Calculated properties

With DFT-r2SCAN, we obtain for Y2BiIrO8 (Cmmm, orthorhombic) an rms atomic displacement of yttrium per Cartesian direction at 298 K of 0.072 Å, an rms atomic displacement of bismuth per Cartesian direction at 298 K of 0.066 Å, an rms atomic displacement of iridium per Cartesian direction at 298 K of 0.054 Å and an rms atomic displacement of oxygen per Cartesian direction at 298 K of 0.089 Å.
Calculations on SrCaLaBiO6 (Pc) with DFT-r2SCAN yield an rms atomic displacement of strontium per Cartesian direction at 298 K of 0.089 Å, an rms atomic displacement of calcium per Cartesian direction at 298 K of 0.074 Å, an rms atomic displacement of lanthanum per Cartesian direction at 298 K of 0.080 Å, an rms atomic displacement of bismuth per Cartesian direction at 298 K of 0.060 Å and an rms atomic displacement of oxygen per Cartesian direction at 298 K of 0.097 Å.
With r2SCAN+rVV10, we obtain for Na6MnSe4 (P63mc) an rms atomic displacement of sodium per Cartesian direction at 298 K of 0.163 Å, an rms atomic displacement of manganese per Cartesian direction at 298 K of 0.120 Å and an rms atomic displacement of selenium per Cartesian direction at 298 K of 0.132 Å.
With DFT-r2SCAN, we obtain for K5La4Si4O16F (I-4, tetragonal) an rms atomic displacement of potassium per Cartesian direction at 298 K of 0.103 Å, an rms atomic displacement of lanthanum per Cartesian direction at 298 K of 0.075 Å, an rms atomic displacement of silicon per Cartesian direction at 298 K of 0.071 Å, an rms atomic displacement of oxygen per Cartesian direction at 298 K of 0.097 Å and an rms atomic displacement of fluorine per Cartesian direction at 298 K of 0.116 Å.